{"compound": "ZrVSi2", "space_group": "P21/m", "method": "PET-MAD-S 1.6 (machine-learned potential)", "lowest zone-center optical phonon frequency (negative if imaginary) [1/cm]": 158.9}
{"compound": "Fe1 Ga1 Mn1", "space_group": "No. 194", "method": "MACE-MPA-0 (machine-learned potential)", "lowest zone-center optical phonon frequency (negative if imaginary) [1/cm]": -77.81}
{"compound": "ordered Ti0.8Zr0.2N", "space_group": "No. 71", "method": "PET-MAD-S 1.6 (machine-learned potential)", "K0 [GPa]": 244}
{"compound": "InGa5N6", "space_group": "Cm", "system": "-1% biaxial strain in the (001) plane", "method": "DFT (PBEsol)", "volume per atom [Å³/atom]": 11.8}
{"compound": "Ag3 Cu3 Sn2", "space_group": "No. 99", "method": "PET-OMat-S (machine-learned potential)", "volume per atom [Å³/atom]": 17.2}
{"compound": "Cd1 Mg2 O3", "space_group": "No. 71", "method": "DFT (PBE)", "theoretical energy gap [eV]": 1.65}
{"compound": "InSe", "system": "sheet", "method": "DFT (PBEsol)", "CBM depth below vacuum [eV]": 4.63}
{"compound": "GaAlNSb", "space_group": "R3m", "method": "DFT (PBE)", "formation enthalpy [eV per atom]": -0.33}
{"compound": "anatase HfO2", "space_group": "I41/amd", "measured": "HfO2 (phase not stated): formation enthalpy -1140 kJ/mol (298 K)", "method": "DFT (PBE)", "formation enthalpy [eV per atom]": -3.60}
{"compound": "ordered LiTa0.5Nb0.5O3", "space_group": "No. 148", "method": "DFT (PBEsol)", "me* [m0]": 0.60}
{"compound": "PbBr2", "system": "sheet", "method": "PBE0@PBE", "theoretical energy gap [eV]": 4.33}
{"compound": "Nb1 O4 V1", "space_group": "No. 65", "method": "DFT (PBEsol)", "remark": "not the ground state", "largest single-site spin moment (m_max) [μB]": 1.105}